Calculated properties

When an O atom (bonded to 1 In and 2 Ga; 3.21 Å from the defect) at an O vacancy (charge +2; the missing O was bonded to 2 In and 1 Ga; nearest metals In at 2.1 Å, In at 2.7 Å, Ga at 3.0 Å, Ga at 3.1 Å and Ga at 3.2 Å) in amorphous indium-gallium oxide (1:1 In:Ga) is calculated with HSE06 on r2SCAN geometries (remark: such values missed their lab check; a learned potential made the glass; includes a lasting rearrangement of the glass), the oxygen-17 quadrupolar coupling C_Q is 5.05 MHz.
We ran HSE06 on r2SCAN geometries on an O atom (neighbours Zn at 2.05 Å (which has 4 O), In at 2.12 Å (5 O), In at 2.18 Å (3 O), In at 2.22 Å (6 O); 2.9 Å from the defect) at an O vacancy holding one H (charge 0; as H on metal; the missing O was bonded to 3 In and 1 Ga; nearest metals Ga at 1.9 Å, In at 2.3 Å, In at 2.5 Å, In at 2.8 Å and In at 2.9 Å) in InGaZnO4 in a low-density amorphous state at 5.53 g/cm³ (remark: not checked against measurements; a learned potential made the glass; this form is never the stable one in HSE06) and found that its ¹⁷O a_iso is -51.9 MHz, its principal ¹⁷O HFCC (smallest in magnitude) is -39.5 MHz, its principal ¹⁷O hyperfine coupling constant of intermediate magnitude is -39.9 MHz and its principal value of A(¹⁷O) with the largest magnitude is -76.4 MHz.
When hcp Re in P6_3/mmc (averaged over orientations, single crystal with fully diffuse surfaces) is calculated with RPBE + a Boltzmann size-effect model (remark: not checked against measurements; the lattice has imaginary phonons at 295 K in one or more functionals), the electrical resistivity at T = 295 K for a square cross-section interconnect line with 5 nm width is 28.2 μΩ cm, the electrical resistivity at T = 295 K for a square cross-section interconnect line with 10 nm width is 21.5 μΩ cm, the electrical resistivity at T = 295 K for a square cross-section interconnect line with 20 nm width is 18.1 μΩ cm and the electrical resistivity at T = 295 K for a square cross-section interconnect line with 50 nm width is 16.2 μΩ cm.
When the gas-phase dissociation Si(iPr)4 → Si(iPr)3 + iPr is calculated with B2GP-PLYP-D3(BJ)//ωB97X-D3(BJ) (remark: not checked against measurements), the dissociation energy at 0 K is 3.42 eV.
We ran transition-state theory on r2SCAN on r2SCAN+rVV10 geometries on one H2O molecule in Si2N2O (amorphous) (remark: not checked against measurements; a learned potential made the glass; for the intact gas, which may also react with the glass; uncertain by an order of magnitude or more; a real film may be far more permeable; in some cells the gas reacts beyond the saddle) and found that its log10 permeability in mol/(m s Pa) at 200 °C (dilute-gas limit, median of 5 cells) is -48.8, its log10 permeability in mol/(m s Pa) at 400 °C (dilute-gas limit, median of 5 cells) is -39.2 and its log10 permeability in mol/(m s Pa) at 900 °C (dilute-gas limit, median of 5 cells) is -29.5.
We ran PBE0-D3(BJ) on gaseous Ir(iPr-amd)(chd) (chd: 1,3-cyclohexadiene, iPr-amd: N,N'-diisopropylacetamidinato) and found that its dipole moment μ is 2.20 D, its HOMO level is -5.12 eV, its calculated ΔE_HOMO-LUMO is 4.31 eV, its E_ZPVE is 970.5 kJ/mol, its molar entropy under standard conditions of pressure, 298 K is 602 J/(mol K) and its strongest infrared absorption peak, harmonic wavenumber is 1554 cm⁻¹.
When the reaction HfCl4 → HfCl3* + Cl* at a full inhibitor layer of 1,2,4-triazole (bound by triazole → C2H3N3*; 2.7 per nm²) on bare W(110) (1.48 nm² cell) is calculated with r2SCAN+rVV10, the Bader charge of the reacting W atom at the transition state is 0.38 e, the Bader charge of the reacting Hf atom at the transition state is 2.40 e and the Bader charge of the reacting Cl atom at the transition state is -0.67 e.
When the homogeneous gas-phase protolytic reaction between Rh(CH2CHCH2)(CO)2 and CH3OH producing Rh(CH3O)(CO)2 and CH3CHCH2 is calculated with ωB97X-D3(BJ), the ΔS‡(298 K, 1 bar) relative to separated reactants on the singlet surface is -163.1 J/(mol K) and the zero-point energy of the singlet transition state relative to the separated reactants is -7.2 kJ/mol.